{"formula": "FeRuO3F2", "sg": "P-1, triclinic", "xc": "r2SCAN", "ρ [g/cm³]": 5.26, "E_coh [eV per atom]": 4.70}
{"formula": "HfTiNi2Ir4", "sg": "I4/mmm, tetragonal", "xc": "r2SCAN", "ρ [g/cm³]": 16.52, "energy relative to competing phases [meV atom⁻¹]": 27, "E_coh [eV per atom]": 6.79, "N(EF) [per eV per atom]": 0.59}
{"formula": "CsRb2K2Br5", "sg": "C2/m, monoclinic", "xc": "r2SCAN", "ρ [g/cm³]": 2.85, "energy relative to competing phases [meV atom⁻¹]": 50, "E_coh [eV per atom]": 3.00}
{"formula": "Ba2CeMoO6", "sg": "P4/mnc, tetragonal", "xc": "r²SCAN+U", "ρ [g/cm³]": 6.51, "energy relative to competing phases [meV atom⁻¹]": 11}
{"formula": "Pd2Au7In3", "sg": "P4/mmm, tetragonal", "xc": "r2SCAN", "ρ [g/cm³]": 15.05, "energy relative to competing phases [meV atom⁻¹]": -3, "E_coh [eV per atom]": 3.53, "N(EF) [per eV per atom]": 0.31}
{"formula": "MgAl2SiP4", "sg": "Cmc21", "xc": "r2SCAN", "ρ [g/cm³]": 2.30, "energy relative to competing phases [meV atom⁻¹]": 40, "E_coh [eV per atom]": 3.98}
{"formula": "CsCu2I3", "sg": "Cmcm, orthorhombic", "xc": "r2SCAN", "ρ [g/cm³]": 4.96, "energy relative to competing phases [meV atom⁻¹]": 1, "E_coh [eV per atom]": 2.78, "lab value": "density 5.01 g/cm³ (single crystal)"}
{"formula": "FeB-type TiSi", "xc": "PBE", "ρ [g/cm³]": 4.23, "energy relative to competing phases [meV atom⁻¹]": -36, "E_coh [eV per atom]": 5.69, "N(EF) [per eV per atom]": 0.27, "lab value": "density 4.21 g/cm³ (X-ray)"}
{"formula": "GdPd2Cd", "sg": "Fm-3m, cubic", "xc": "r2SCAN", "ρ [g/cm³]": 10.31, "energy relative to competing phases [meV atom⁻¹]": 22, "E_coh [eV per atom]": 4.02, "N(EF) [per eV per atom]": 0.49}
{"formula": "CrOsO4", "sg": "P-421m", "xc": "r²SCAN+U", "ρ [g/cm³]": 8.15, "N(EF) [per eV per atom]": 0.052}
{"formula": "TlB3O6", "sg": "C2, monoclinic", "xc": "r²SCAN+rVV10", "ρ [g/cm³]": 4.73, "energy relative to competing phases [meV atom⁻¹]": 50, "E_coh [eV per atom]": 5.95}
{"formula": "LaAuIn", "sg": "Pnma", "xc": "r2SCAN", "ρ [g/cm³]": 9.73, "energy relative to competing phases [meV atom⁻¹]": 33, "E_coh [eV per atom]": 4.08, "N(EF) [per eV per atom]": 0.77}
{"formula": "MnVF6", "sg": "R-3, rhombohedral", "xc": "PBE", "ρ [g/cm³]": 3.17}
{"formula": "LiCo5", "sg": "P-62m", "xc": "r2SCAN", "ρ [g/cm³]": 7.82, "energy relative to competing phases [meV atom⁻¹]": 142, "E_coh [eV per atom]": 4.06, "N(EF) [per eV per atom]": 0.76}
{"formula": "Tl2SiOF4", "sg": "P4/mbm, tetragonal", "xc": "r2SCAN", "ρ [g/cm³]": 6.95, "energy relative to competing phases [meV atom⁻¹]": 98, "E_coh [eV per atom]": 4.45}
{"formula": "PbO", "sg": "P4/nmm, tetragonal", "xc": "r2SCAN", "ρ [g/cm³]": 8.74, "energy relative to competing phases [meV atom⁻¹]": -196, "E_coh [eV per atom]": 4.08, "lab value": "density 9.14 g/cm³ (litharge, tetragonal, specific gravity), cohesive energy 3.4214 eV per atom (red, 0 K)"}
{"formula": "La8Y4Pd2In3", "sg": "I4/mmm", "xc": "r2SCAN", "ρ [g/cm³]": 6.40, "E_coh [eV per atom]": 4.14, "N(EF) [per eV per atom]": 0.91}
{"formula": "Mn(NH3)2Br2", "sg": "C2/m, monoclinic", "xc": "r²SCAN+rVV10", "ρ [g/cm³]": 2.99, "energy relative to competing phases [meV atom⁻¹]": -44, "E_coh [eV per atom]": 3.42}
{"formula": "U2Mo3Si4", "sg": "P21/c, monoclinic", "xc": "PBEsol", "ρ [g/cm³]": 9.97, "N(EF) [per eV per atom]": 1.38}
{"formula": "TcRhSi2", "sg": "Pmn21", "xc": "r2SCAN", "ρ [g/cm³]": 7.80, "energy relative to competing phases [meV atom⁻¹]": 117, "E_coh [eV per atom]": 5.83, "N(EF) [per eV per atom]": 0.30}
{"formula": "B4C", "sg": "R-3m", "xc": "r²SCAN+rVV10", "ρ [g/cm³]": 1.12, "E_coh [eV per atom]": 5.46, "N(EF) [per eV per atom]": 0.211, "lab value": "B4C (rhombohedral, R-3m): density 2.5 g/cm³, cohesive energy 6.36 eV per atom (atomization energy from thermochemical data at 298 K)"}
{"formula": "La3CoO6", "sg": "Cmc21, orthorhombic", "xc": "r²SCAN+U", "ρ [g/cm³]": 6.00, "energy relative to competing phases [meV atom⁻¹]": 9}
{"formula": "CsCuF4", "sg": "P4/mmm", "xc": "r2SCAN", "ρ [g/cm³]": 4.78, "E_coh [eV per atom]": 3.55}
{"formula": "MgCo2V2O8", "sg": "C2/m, monoclinic", "xc": "r²SCAN+U", "ρ [g/cm³]": 4.32, "energy relative to competing phases [meV atom⁻¹]": 17}
{"formula": "MnAu2", "sg": "I4/mmm", "xc": "r2SCAN", "ρ [g/cm³]": 14.84, "energy relative to competing phases [meV atom⁻¹]": -13, "E_coh [eV per atom]": 3.66, "N(EF) [per eV per atom]": 0.32, "lab value": "density 15.33 g/cm³ (body-centred tetragonal, powder, Debye-Scherrer X-ray diffraction)"}
{"formula": "Rb2O2", "sg": "Immm, orthorhombic", "xc": "r²SCAN+rVV10", "ρ [g/cm³]": 3.92, "energy relative to competing phases [meV atom⁻¹]": -96, "E_coh [eV per atom]": 3.02, "lab value": "density 3.8 g/cm³ (orthorhombic, 298 K)"}
{"formula": "TlPdBr3", "sg": "Pmma", "xc": "r²SCAN+rVV10", "ρ [g/cm³]": 6.66, "E_coh [eV per atom]": 2.81}
{"formula": "Cs3Sb", "sg": "P63/m, hexagonal", "xc": "PBE", "ρ [g/cm³]": 3.22, "energy relative to competing phases [meV atom⁻¹]": 7, "E_coh [eV per atom]": 1.58, "N(EF) [per eV per atom]": 0.24, "lab value": "Cs3Sb (phase not stated): density 4.54 g/cm³ (X-ray density)"}
{"formula": "BeSO4", "sg": "Pc", "xc": "r2SCAN", "ρ [g/cm³]": 2.54, "energy relative to competing phases [meV atom⁻¹]": -183, "E_coh [eV per atom]": 5.00, "lab value": "BeSO4 (tetragonal, I-4): density 2.443 g/cm³ (298 K)"}
{"formula": "PbCl4", "sg": "I-43m, cubic", "xc": "PBE", "ρ [g/cm³]": 2.15, "E_coh [eV per atom]": 2.39}
{"formula": "Fe3Cr8S16", "sg": "C2/m, monoclinic", "xc": "r2SCAN", "ρ [g/cm³]": 3.91, "energy relative to competing phases [meV atom⁻¹]": 31, "E_coh [eV per atom]": 4.20, "N(EF) [per eV per atom]": 0.17}
{"formula": "TiCrBeB", "sg": "Pmmn", "xc": "r2SCAN", "ρ [g/cm³]": 4.81, "energy relative to competing phases [meV atom⁻¹]": 218, "E_coh [eV per atom]": 4.87, "N(EF) [per eV per atom]": 0.50}